Formula & Space group & Case & Method & Remark & Theoretical energy band gap [eV] & observed \\
\hline
MgCd3S3Se & Pmmm & - & HSE06 & - & 0.85 & - \\
stetindite (CeSiO$_{4}$) & - & (100) surface plane, d$_{slab}$ = 10.5 Å & HSE06 & - & 3.09 & - \\
Fr4 Mg2 S3 Se1 & Cm & - & HSE06 & - & 3.03 & - \\
CaAlSi & I41md & - & r²SCAN+D3(BJ) & - & 0.00 & CaAlSi (phase not stated): band gap 0 eV (a metal, no gap) \\
Ga1 Pd4 Y5 & P4/mmm & (110) surface plane, d$_{slab}$ = 7.4 Å & HSE06 & - & 0.00 & - \\
InAlPAs & Cm & (010) surface, 6.1 Å film & r2SCAN & - & 0.85 & - \\
MgPbSe2 & R3m & (11-20) surface, 12.0 Å film & HSE06 & - & 2.16 & - \\
As3 Ga6 P2 Sb1 & Cm & (010) surface plane, d$_{slab}$ = 12.0 Å & GLLB-SC & - & 1.86 & - \\
Ge1 Ti1 Zr1 & I4/mmm & (001) surface plane, d$_{slab}$ = 22.3 Å & r2SCAN & - & 0.00 & - \\
Bi1 Cl4 Se2 & P$\bar{1}$ & - & HSE06+D3 & - & 1.79 & - \\
Ba1 F6 Pb1 & R$\bar{3}$ & - & mBEEF & - & 3.86 & - \\
Bi2 La3 Li3 Sb2 & I$\bar{4}$ & - & PBEsol & - & 0.35 & - \\
In1 Zn1 Zr4 & C2/m & (100) surface plane, d$_{slab}$ = 14.6 Å & HISS & - & 0.00 & - \\
Ti5V3O16 & P1 & - & HSE12s & - & 3.12 & - \\
In5P3Sb2 & C2 & (100) surface, 19.4 Å film & HISS+SOC & - & 1.45 & - \\
Ge2 Mo1 Zr2 & P4/mbm & - & TM & - & 0.00 & - \\
Bi2 Ge1 Se4 & R$\bar{3}$m & - & HSE06 & - & 0.86 & - \\
Sc4RuPd3 & P4/mmm & (110) surface, 9.1 Å film & PBEsol & - & 0.00 & - \\
BaMgS2 & Pnma & (100) surface, 10.7 Å film & EV93 & - & 2.01 & - \\
In4 Mg1 Ni2 & R$\bar{3}$m & - & SG4 & - & 0.00 & - \\
Ti4Pd2Si3Ge & Amm2 & - & LDA & - & 0.00 & - \\
Al3 Mn1 Ni2 & - & thin (110)-oriented layer, ≈8-Å-thick layer & LDA & - & 0.00 & - \\
Hf2 S6 V1 & R$\bar{3}$ & 2D slab, 2-layer-thick film & HSE06+D3(BJ) & doubtful & 0.71 & - \\
Ag1 Ba1 Bi1 & P4/nmm & (100) surface plane, d$_{slab}$ = 5.0 Å & HISS+SOC & - & 0.17 & - \\